methylated amorphous SiO2 with 2.8 Si-CH3/nm² and 1.4 OH/nm² (model of SiOCH), (2,4-dimethylpentadienyl)(ethylcyclopentadienyl)ruthenium adsorbed on a full inhibitor layer of (dimethylamino)trimethylsilane (bound by SiMe3(NMe2) + H* → SiC3H9* + C2H7N; 0.7 per nm²), 1.45 nm² cell
functional: rev-vdW-DF2//r2SCAN+rVV10
remark: not checked against measurements; one patch of a glass that a learned potential made; the slab may have a lower form
molecular adsorption energy (negative if bound): -0.62 eV

Au in Fm-3m, freestanding 4.05 nm thick membrane with (111) surface orientation, made, 17 atomic layers, 300 K, current along [10-1], by projection on atomic spheres
functional: r2SCAN meta-GGA
share of the ballistic conductance (layer 13 from the top): 5.8 %
share of the ballistic conductance (layer 14 from the top): 5.8 %
share of the ballistic conductance (layer 15 from the top): 5.8 %
share of the ballistic conductance (layer 16 from the top): 5.8 %
share of the ballistic conductance (layer 17 from the top): 6.3 %

hydrogen interstitial (H_i) in a-In-Ga-Sn-O with In:Ga:Sn = 4:1:1, charge +1, as a hydroxyl whose O is bonded to Sn at 2.08 Å, In at 2.23 Å, with the next O 2.3 Å from H
functional: r2SCAN meta-GGA
remark: a learned potential made the glass; this method's wavenumbers just missed their lab check
harmonic O-H stretch wavenumber: 3623 cm-1
O-H bond length: 0.974 Å
Bader charge of H: 0.60 e

removal of one chlorine atom from an isolated MoFCl4 molecule to leave MoFCl3
functional: ωB97M-V//ωB97X-D3(BJ)
remark: not checked against measurements
bond dissociation energy at 0 K: 1.93 eV

missing oxygen atom in amorphous In-Ga-Zn oxide with In, Ga and Zn in the atomic ratio 1:4:1, 174-atom sample no. 6
functional: r2SCAN + transition-state theory
remark: a learned potential made the glass; not checked against measurements
log10 of the defect's diffusivity in cm²/s (charge +2, at 100 °C): -22.5
log10 of the defect's diffusivity in cm²/s (charge +2, at 200 °C): -18.1
log10 of the defect's diffusivity in cm²/s (charge +2, at 300 °C): -15.3
log10 of the defect's diffusivity in cm²/s (charge +2, at 400 °C): -13.3

polar dissociation of an isolated GaBr3(C2H4) molecule to GaBr3⁻ and C2H4⁺ by electron impact
functional: CCSD(T)//ωB97X-D3(BJ)
remark: not checked against measurements
thermochemical threshold energy at 0 K: 8.86 eV

non-crystalline In–Ga–Zn oxide with [In]:[Ga]:[Zn] = 3:2:1, Ga atom (neighbours O at 1.83, 1.85, 1.86 and 1.92 Å; nearest metal Zn at 2.79 Å; 2.92 Å from the defect) at interstitial H (charge +1; as a hydroxyl; nearest metals In at 2.5 Å, In at 2.7 Å, In at 2.7 Å, In at 2.9 Å and Ga at 2.9 Å)
functional: HSE06 ΔSCF on r2SCAN geometries
remark: not checked against measurements; a learned potential made the glass; without the cell's charged background, about 0.2 eV higher per unit of positive charge
core-level Ga 2p binding-energy shift (relative to its element's mean in the defect-free film): 0.16 eV

the gas-phase dissociative electron attachment e⁻ + Si(nPr)(OMe) → Si(OMe) + nPr⁻
functional: PBE0-D3(BJ)//ωB97X-D3(BJ)
remark: not checked against measurements
thermochemical threshold energy at 0 K: 3.04 eV

a Si dangling bond (backed by three O) with added F near the interface of SiO2 on Si(001) (model 4), 3.8 Å into the amorphous SiO2 from interface 1
functional: r2SCAN meta-GGA
remark: one site in one model; the site was built around H, so may be tight; a lower structure may be missing; not checked against measurements
binding energy (positive if bound) relative to interstitial F 6.4 Å into the amorphous SiO2 (Fermi level at the VBM of Si): 3.60 eV
binding energy (positive if bound) relative to interstitial F 6.4 Å into the amorphous SiO2 (Fermi level at mid-gap of Si): 3.60 eV
binding energy (positive if bound) relative to interstitial F 6.4 Å into the amorphous SiO2 (Fermi level at the CBM of Si): 3.60 eV

pristine Rh(111), Si atom (bonded to N and 3 C) of intact adsorbed SiMe3(NMe2), coverage 1.01 per nm²
functional: r2SCAN ΔSCF on r2SCAN+rVV10 geometries
remark: its lab check passed, but had no case like this; the hole is probably overscreened in this small cell
core-level Si 2p3/2 binding energy (from the Fermi level, calibrated to one measured line): 101.03 eV

the gas-phase ligand exchange Si(CH3)4 + AlCl3 → SiCl(CH3)3 + Al(CH3)Cl2
functional: PBE0-D3(BJ)//ωB97X-D3(BJ)
remark: not checked against measurements
activation enthalpy at 298 K (from separated reactants, singlet path): 96.2 kJ/mol

gas-phase dissociation Ta(NtBu)(NEtMe)⁻ → Ta(NEtMe) + NtBu⁻
functional: ωB97M-V//ωB97X-D3(BJ)
remark: not checked against measurements
dissociation energy at 0 K: 6.22 eV

amorphous-phase InGaZnO4, 12 non-hydroxyl O atoms (those within 4 Å of the defect) at interstitial H (charge -1; as a hydroxyl; nearest metals Ga at 2.2 Å, Ga at 2.5 Å, Ga at 2.7 Å, Zn at 2.8 Å and In at 3.0 Å)
functional: r2SCAN meta-GGA
remark: not checked against measurements; a learned potential made the glass; metals trap two of the electrons, and in HSE06 such forms are almost never as stable as charge +1; includes a lasting rearrangement of the glass; without the cell's charged background, about 0.2 eV higher per unit of positive charge
mean initial-state O 1s binding-energy shift (relative to the same atoms without the defect): -0.40 eV

FE ZrO2(111) (Pca2_1) between (111)-oriented aluminum plates with no voltage across them, 6 cation planes thick, fcc Al strained to fit the film, abrupt single-domain model, polarization counted from cubic fluorite
functional: RPBE on r2SCAN+rVV10 geometries
remark: the same calculation in r2SCAN+rVV10 missed its lab check; includes any change in the interface's bonding
change in the electron barrier on polarization switching (pointing away from the electrode minus toward it): -0.11 eV

gas-phase dissociation Zn(NEtMe)2⁻ → Zn(NEtMe) + NEtMe⁻
functional: ωB97M-V//ωB97X-D3(BJ)
remark: not checked against measurements; the ion is at best metastable
dissociation energy at 0 K: 2.35 eV

dissociative ionization of gas-phase SiF(OH)2 by electron impact to give Si(OH)2⁺ + F + 2e⁻
functional: PBE0-D3(BJ)//ωB97X-D3(BJ)
remark: not checked against measurements
thermochemical threshold energy at 0 K: 13.51 eV

non-crystalline In–Ga–Zn oxide with [In]:[Ga]:[Zn] = 2:2:1, O atom (of a hydroxyl; neighbours Zn at 2.02 Å (which has 4 O), In at 2.12 Å (5 O); H at 0.978 Å; 0.98 Å from the defect) at interstitial H (charge +1; as a hydroxyl; nearest metals Zn at 2.4 Å, In at 2.4 Å, Zn at 2.6 Å, Ga at 2.7 Å and Zn at 2.9 Å)
functional: HSE06 ΔSCF on r2SCAN geometries
remark: a learned potential made the glass; without the cell's charged background, about 0.2 eV higher per unit of positive charge
core-level O 1s binding-energy shift (relative to its element's mean in the defect-free film): 1.35 eV

vapor-phase conversion of RhCl3 and N2O to RhOCl3 and N2 via oxygen transfer
functional: PBE0-D3(BJ)//ωB97X-D3(BJ)
remark: the same calculation in ωB97M-V missed its lab check on transition metals' reaction enthalpies; a ground state's spin is unsure
reaction enthalpy at 298 K: -83.0 kJ/mol

gas-phase reaction AlMe2(NEtMe) → AlHMe2 + MeN=CHMe
functional: PBE0-D3(BJ)
remark: not checked against measurements
reaction enthalpy at 298 K: 173.2 kJ/mol
reaction entropy at 298 K and 1 bar: 169 J/(mol K)

a free-standing (-111) film of 5 cation layers cut from monoclinic (P21/c) Hf0.5Zr0.5O2, Hf and Zr in alternate planes, with 2 × (O replaced by 2 F) on each face per 44 Å² cell
functional: r2SCAN+rVV10
remark: not checked against measurements
mean bond length of F bound to 1 cation (at the face with the higher vacuum level): 1.90 Å
mean Bader charge of F bound to 1 cation (at the face with the higher vacuum level): -0.67 e
mean bond length of F bound to 2 cations (at the face with the higher vacuum level): 2.11 Å
mean Bader charge of F bound to 2 cations (at the face with the higher vacuum level): -0.74 e
mean bond length of F bound to 3 cations (at the face with the higher vacuum level): 2.24 Å
mean Bader charge of F bound to 3 cations (at the face with the higher vacuum level): -0.79 e

Mn at the Σ11 (113) symmetric tilt boundary about [1-10] in fcc Ir, substituting for Ir, 2.72 solute atoms per nm²
functional: r2SCAN + Landauer transport
remark: this method missed its lab check on pure metals' clean boundaries; what a magnetic solute adds depends strongly on the functional; may not be converged
specific resistance added to the clean boundary's: 0.121 fΩ m²
specific resistance: 0.406 fΩ m²
mean electron reflection probability: 45.2 %
Landauer conductance per area: 1.115 ×10¹⁵ S/m²

asymmetric 50.1° grain boundary (2 -3 0)/(-2 8 -7) (Σ39) in L12 Ni3Si
functional: DFT (PBEsol)
remark: not checked against measurements
grain boundary energy: 1.52 J/m²

gas-phase dissociative ionization e⁻ + SiH3Et → SiH3 + C2H5⁺ + 2 e⁻
functional: r2SCAN-D4//ωB97X-D3(BJ)
remark: not checked against measurements
thermochemical threshold energy at 0 K: 11.52 eV

a-Si3N4 with 4.3 NH2/nm² and 4.3 NH/nm², trihydrido(trimethylamine)aluminium adsorbed, 1.16 nm² cell
functional: transition-state theory on HSE06-D3(BJ)//r2SCAN+rVV10
remark: not checked against measurements; one patch of a glass that a learned potential made; the slab has a lower form
Arrhenius activation energy of molecular desorption (250 °C): 1.10 eV
log10 of the rate constant of molecular desorption in s⁻¹ (150 °C): 4.4
log10 of the rate constant of molecular desorption in s⁻¹ (250 °C): 7.0
log10 of the rate constant of molecular desorption in s⁻¹ (350 °C): 8.6
log10 of the rate constant of molecular desorption in s⁻¹ (450 °C): 9.8